| crystal | theory | remark | shortest adatom–Mo bond length at the saddle point of the hop with the lowest activation energy [Å] | height above the topmost atom of the clean surface at the saddle point of the lowest-barrier hop [Å] | atoms-in-molecules (AIM) charge at the saddle point of the minimum-barrier hop [e] | absolute Hirshfeld spin moment of the adatom at the saddle point of the easiest hop [μB] |
|---|---|---|---|---|---|---|
| single adatom of W on Mo(110) with one quarter of its top-layer sites taken by Pd | r2SCAN+rVV10 | the added element's arrangement is assumed | 2.24 | 1.69 | 0.07 | 0.00 |